DFT results

[HSE06] aluminum nitride, Be incorporated on the Al sublattice paired with Sc incorporated on the Al sublattice, charge 0, spin 1/2, about C1 symmetry, nucleus: Al with 4 N at 1.87 to 1.90 Å, 1.88 Å from the atom with the most spin, the lower in isotropic coupling's size of 2 such: aluminum-27 nuclear quadrupole coupling eQV_zz/h = 5.02 MHz, η_EFG = 0.23, integrated spin magnetization in the atom's Voronoi volume = -0.001 electrons, s-projected spin magnetization within the atom's PAW sphere = -0.003 electrons, p-orbital spin population in the atom's PAW sphere = -0.005 electrons, Nd↑ − Nd↓ in the atom's PAW sphere = 0.004 electrons
[DD-PBE0 on HSE06 geometries] θ-Al2O3 (space group C2/m), Hf on Al's site next to a vacancy of Al, charge -1, spin 1/2, on the Al site with 4 O at a mean 1.77 Å and the Al site with 6 O at a mean 1.93 Å, about Cs symmetry, nucleus: Al with 4 O at 1.75 to 1.79 Å, 4.33 Å from the atom with the most spin, mean of 2 alike: aluminum-27 nuclear quadrupole coupling eQV_zz/h = 5.52 MHz, integrated spin magnetization in the atom's Voronoi volume = 0.000 electrons